DFT results

r2SCAN+rVV10 gives the initially bare rutile TiO2(110) surface at HCl coverage of 5.2 nm⁻² (1.15 nm² supercell) (remark: a rebuilt layer, which a real surface needn't reach; from a provisional projection; sensitive to the slab's thickness) a mean ICOHP in the starting surface of the oxygen–titanium back bonds that remain intact, surface O subsequently bonded to 1 added H of -6.06 eV and a back-bond strength as mean ICOHP after modification, intact O–Ti bonds of surface O bonded to 1 added H of -3.88 eV.
r2SCAN+rVV10 gives a single adsorbed Ir atom on Ir(111) surface-alloyed with Pt to 25% of the top layer (remark: not checked against measurements; the added element's arrangement is assumed) an adatom migration barrier for hopping in the most favorable direction of 0.893 eV.
PBEsol gives H solute at the fcc Cu Σ3 (112)[1-10] STGB (1.6 solute atoms/nm²) (remark: the same calculation in r2SCAN missed its lab check) a solute segregation energy from its most stable site in bulk Cu to the most favourable segregation site (negative for exothermic segregation) of -0.06 eV.
ωB97X-D3(BJ) predicts that gaseous Ca(O2CH)2⁻ (doublet, anion of: bis(formato)calcium) has a Hirshfeld partial charge on calcium of 0.07 e, a Hirshfeld charge on each formato ligand of -0.54 e, a Ca Hirshfeld spin population of 0.93 and a Hirshfeld spin population on each formato ligand of 0.03.